Computed values

amorphous GeSe, reaction Ge-Ge + H2O → Ge-OH + H-Ge of one molecule with one Ge-Ge bond, at one 2.47 Å bond picked as typical, with the attacked Ge bonded to 2 Se and 2 Ge, and the leaving Ge to 2 Se and 2 Ge at angles of 91°, 102° and 151° to the bond, in the product by r2SCAN+rVV10 (remark: a learned potential made the glass) -> Bader charge on Ge at the site of attack 1.01 e, net atomic charge of the leaving Ge from Bader analysis 0.87 e, QTAIM charge of the molecule's O atom -1.24 e, Bader effective charge of the H atom that undergoes transfer -0.24 e
amorphous GeS2, reaction Ge-S + H2 → Ge-H + H-S of one molecule with one Ge-S bond, at one 2.26 Å bond picked as typical, with the attacked Ge bonded to 4 S, and the leaving S to 2 Ge at an angle of 82° to the bond, at the transition state by r2SCAN+rVV10 (remark: a learned potential made the glass) -> Bader charge on Ge at the site of attack 1.39 e, net atomic charge of the leaving S from Bader analysis -0.81 e, atoms-in-molecules (AIM) net charge of the molecule's attacking hydrogen -0.09 e, Bader effective charge of the H atom that undergoes transfer 0.08 e
glassy GeSe$_{2}$, reaction Ge-Se + H2O → Ge-OH + H-Se of one molecule with one Ge-Se bond, activated complex for one scissile bond (2.41 Å, chosen for a low TS), attacked Ge center bound to 4 Se, leaving-group Se to 2 Ge at 108° to the scissile bond by r2SCAN+rVV10 (remark: a learned potential made the glass; the highest of 2 saddles) -> Bader charge on Ge at the site of attack 1.15 e, net atomic charge of the leaving Se from Bader analysis -0.66 e, QTAIM charge of the molecule's O atom -1.25 e, Bader effective charge of the H atom that undergoes transfer 0.62 e
glassy GeO$_{2}$, reaction Ge-O + CH3OH → Ge-OCH3 + H-O of one molecule with one Ge-O bond, one typical scissile bond of 1.76 Å in the bare host, first coordination shell of the Ge to be attacked: 4 O, of the leaving O: 2 Ge subtending 126° by r2SCAN+rVV10 (remark: a learned potential made the glass) -> Bader charge on Ge at the site of attack 2.48 e, net atomic charge of the leaving O from Bader analysis -1.25 e